| formula | symmetry | system | theory | remark | result |
|---|---|---|---|---|---|
| MgLi2Cl4 | Cmmm | point defect Zn_Mg, 1 in every 4 substituted | BEEF-vdW | - | calculated largest spacing between adjacent energy levels near the Fermi level 5.136 eV; calculated energy separation between the highest filled and lowest empty states 5.136 eV |
| ordered Sn1.5Si2.5GeC3 | P1 | point defect Al_Si (site 5 of 5), 1 in every 10 substituted | r²SCAN+SOC | doubtful: it includes the strain energy of another functional's geometry | energy of substitution -1.4 eV |